First-principles data

We ran HSE06+D3(BJ) on C8H8N2O2 (space group C2/c) (4.5 GPa) and found that its calculated smallest direct gap is 3.496 eV.
When the W-Cd compound WCd6 (space group Fm-3m) is calculated with PET-OMAD-S (machine-learned potential), the longitudinal sound velocity vl (polycrystalline) is 3.708 km s⁻¹, the polycrystalline transverse sound velocity is 1.937 km s⁻¹ and the ΘD (elastic) is 234.7 K.
We ran rVV10 on the tin fluoride SnF4 (space group C2/c) and found that its electron band mass is 0.42 m_0.
When ordered Ga0.5Al0.5Se (space group I4/mcm) (+1.5% biaxial strain parallel to (001)) is calculated with PBEsol, the energy difference ΔE with respect to the unstrained lattice is 1.865 meV per atom and the average in-plane normal stress (+ tensile, − compressive) is 0.948 GPa.
We ran WC on the Ag-Cu-La-Bi compound AgCu2LaBi2 (space group P-3m1) and found that its DOS near EF (about ±0.2 eV) is 0.135 states/eV per atom.
When Ag2TeBr6 (space group R-3) is calculated with rev-vdW-DF2, the minimum optical phonon frequency ω_min at the Γ point (imaginary modes negative) is 21.47 1/cm.
We ran HSE06 on the Hf-Mn-Fe compound Hf4MnFe3 (space group P4/mmm) and found that its volume per atom is 15.6 A^3/atom.
We ran PBEsol on Lu3Cu3SeS5 (space group P31m) (shear strain of +1.5% between the [1-100] and [11-20] directions) (remark: doubtful) and found that its electron band mass is 0.62 m_0.
When GeCO4 (space group I-4) is calculated with PBEsol, the elastic stiffness c33 is 100.2 GPa, the elastic stiffness c44 is 48.28 GPa, the ν (Hill average) is 0.244, the longitudinal sound velocity vl (polycrystalline) is 5.476 km s⁻¹, the polycrystalline transverse sound velocity is 3.185 km s⁻¹ and the ΘD (elastic) is 472.8 K.
When the hafnium molybdenum tungsten nitride HfMo3W2N6 (space group P3m1) is calculated with optB88-vdW, the DOS near EF (about ±0.4 eV) is 0.402 states/eV per atom.
When the La-Pt-Ga compound La2PtGa10 (space group I4/mmm) is calculated with r2SCAN, the ρ is 7.652 g/cm^3, the mean nearest-neighbour (NN) spacing is 2.645 Å, the lattice parameter a is 4.407 Å, the unit cell dimension c is 26.14 Å and the ⟨dNN⟩ (Pt site, 8-fold coordination) is 2.577 Å.
When the zirconium iron arsenide Zr2FeAs2 (space group P6_3/mmc) is calculated with optB88-vdW, the DOS near EF (about ±0.2 eV) is 0.563 states/eV per atom.
When the Nb-W-Al compound NbW6Al (space group R-3m) is calculated with HSE06, the K0 is 280 GPa.
When the strontium copper selenide SrCuSe2 (space group P4/mmm) is calculated with N12-SX, the DOS near EF (about ±0.2 eV) is 0.201 states/eV per atom and the average vF is 10.52 10⁵ m/s.
When CClN (space group Pmmn) (4.5 GPa) is calculated with r2SCAN (remark: doubtful), the harmonic average of the effective mass of holes over crystal directions is 2.105 m_0.
When the calcium platinum zinc germanide CaPt2ZnGe (space group P4/nmm) (cell parameters taken from CaPt2ZnSi) is calculated with r²SCAN+D3(BJ), the DOS near EF (about ±0.2 eV) is 0.449 states/eV per atom.